crystal & system & method & result \\
\hline
one Bi atom on free-standing monolayer h-BN with a single B vacancy whose 3 rim atoms are replaced by O & at the transition state for passing through & r2SCAN+rVV10 & atom-to-midplane distance of the sheet 0.12 Å; QTAIM charge of Bi 0.86 e; Hirshfeld atomic spin moment, Bi 0.66 μ_B; net spin moment 1 μ_B; distance of closest approach between Bi and B atoms 2.21 Å; distance of closest approach between Bi and O atoms 2.24 Å \\
lone Ag atom on a substrate-free pristine hexagonal bilayer SiO$_{2}$ membrane & in its most strongly bound position & r2SCAN+rVV10 & atom-to-midplane distance of the sheet 0.01 Å; QTAIM charge of Ag 0.09 e; Hirshfeld atomic spin moment, Ag 0.57 μ_B; net spin moment 1 μ_B; distance of closest approach between Ag and O atoms 3.08 Å; distance of closest approach between Ag and Si atoms 3.44 Å \\